First-principles data

| Formula | Space group | System | Theory | Remark | Result |
|---|---|---|---|---|---|
| Ti3Ag2Al | P4/mmm | - | HSE06 hybrid DFT | doubtful: the cells may be in different spin or electronic states, so their differences needn't come from the stated change | density of states within about 0.4 eV of the Fermi energy 0.543 states/eV per atom |
| copper germanium sulfide (Cu2GeS3) | Imm2, No. 44 | Cd-on-Cu substitution, site fraction 1/10 | r2SCAN meta-GGA | - | density of states within about 0.4 eV of the Fermi energy 0.128 states/eV per atom |
| TiV3 | P4/nmm, No. 129 | - | BEEF-vdW | - | density of states within about 0.2 eV of the Fermi energy 1.788 states/eV per atom |
| CoAg4Al3 | R3m, No. 160 | - | r2SCAN meta-GGA | - | density of states within about 0.4 eV of the Fermi energy 0.363 states/eV per atom; spin polarization near the Fermi level -20.80 %; maximum site-projected spin moment 1.076 μ_B |
| GaSe2 | - | S substituting for Se (2-fold site) in a sheet, 1 in 48 | r2SCAN meta-GGA | - | valence band maximum below the vacuum level 4.91 eV |
| Mg2ZnS2Se | Cmc21 | (100) surface, 17.9 Å film | r²SCAN+D4 | - | electron affinity (EA) 2.75 eV |
| rock-salt lead(II) selenide | Fm-3m, No. 225 | P-on-Pb substitution, site fraction 1/16 | HSE06 hybrid DFT | - | ΔE_sub 2.60 eV |
| Pd2AgS3 | P-3m1, No. 164 | Te-on-S substitution, site fraction 1/18 | PET-MAD-S 1.6 (machine-learned potential) | - | ΔE_sub 0.30 eV |